Crystal  Symmetry  Case  Method  Remark  Result
1T-HfSe2  -  -  PET-OMAD-S+D3(BJ) (machine-learned potential)  -  E_f -1.30 eV atom⁻¹
TiZrSrBaO6  F-43m  -  PBEsol  -  static dielectric constant 167.4
Al2GaInN4(100) surface  I-4  9.2 Å thick film  PBE  -  specific surface energy 2.42 J m⁻²
IrO2(110) surface  Pa-3  5.2 Å thick film  MACE-MPA-0 (machine-learned potential)  doubtful: the cells may differ in a second way, such as a distortion that only some of them made, so their differences needn't come from the stated change  specific surface energy 1.71 J m⁻²
ilmenite-type KSbO3(10-11) surface  -  13.6 Å thick film  PBEsol+D3  doubtful: it includes the strain energy of another functional's geometry  specific surface energy 0.99 J m⁻²
Ta2HfC3(10-10) surface  P-3m1  11.0 Å thick film  PBEsol  -  specific surface energy 4.07 J m⁻²
chalcopyrite GaCuSe2(110) surface  -  6.0 Å thick film  PBEsol+U  doubtful: it includes the strain energy of another functional's geometry  specific surface energy 0.42 J m⁻²
θ-TaN  -  neutral N interstitial, supercell of 36 atoms  LDA  -  N(E) within ~0.4 eV of EF 0.114 states/eV per atom
Ag2Mo3  C2/m  -  r²SCAN+SOC  -  N(E) within ~0.2 eV of EF 0.588 states/eV per atom
Be4Mg2P3N(010) surface  Cm  5.3 Å thick film  PBEsol  -  calculated E_gap 0.70 eV
Co4GeSi3  R3  In dopant on a Ge site, substituted fraction x = 1/4  PET-OMat-S (machine-learned potential)  -  substitution energy E_sub 1.45 eV
InAgAu3  P3m1  Sn dopant on an In site, substituted fraction x = 1/6  PBE  -  lattice parameter along the a axis 4.614 Å; c-axis lattice parameter 5.711 Å; ⟨dNN⟩ (dopant site, 11-fold coordination) 3.108 Å; volume change per atom 0.006 %